Simulation summary

Mo segregant at the Ti-terminated Rh(111)/TiN(111) coincidence interface (solute coverage 1 atom per 1.00 nm², 16:13 coincidence cell, 13.9° rotation, TiN strained -0.4% and -0.4%) was studied in GGA-PBEsol (remark: not checked against measurements; an idealized interface, with no sites tried inside the TiN), where its impurity segregation energy from substitutional solution in bulk rhodium, energetically most favourable site (negative if bound) equals 0.16 eV.
Within r²SCAN, Ti solute at the Σ5(210)[001] STGB in fcc Rh (Rh-site substitution, d = 1.9 Å from the GB plane, GB area per solute 0.81 nm²) (remark: this method missed its lab check) is found to have an energy of the segregated solute minus that of the solute on a substitutional site in bulk Rh of 0.01 eV.
Within r²SCAN, Si at the Rh(111)/α-quartz SiO2(0001) coincidence interface with O-terminated SiO2 (solute replacing the most compressed Rh atom, one per 0.81 nm², 13:4 surface-cell coincidence, 13.9° rotation, strain on SiO2 -1.5% and -1.5%) (remark: not checked against measurements; an idealized interface, with no sites tried inside the SiO2; a lower, rearranged form isn't counted) is found to have an energy of the segregated solute minus that of the solute on a substitutional site in bulk Rh of -1.25 eV.
Within r²SCAN, F segregated to the coincidence interface between Rh(111) and N-terminated wurtzite AlN(000-1) (substitutional solute on the Rh sublattice at 2.9 Å from the interfacial plane, 0.75 nm² per solute, 4:3 supercell matching, rotation 30°, in-plane strain in AlN of -0.1% and -0.1%) (remark: not checked against measurements; an idealized interface, with no sites tried inside the AlN) is found to have an energy of the segregated solute minus that of the solute on a substitutional site in bulk Rh of -0.25 eV.